C2H6Hg (space group P2_1/c) (constrained to the C2H6Zn lattice) was studied in GLLB-SC (remark: doubtful), where its directionally averaged hole effective mass (harmonic mean) equals 1.481 mₑ. Within rVV10, Fe2PtNiN (space group P4/mmm) (at p = 10 GPa) is found to have a volume per atom of 11.1 Å^3/atom.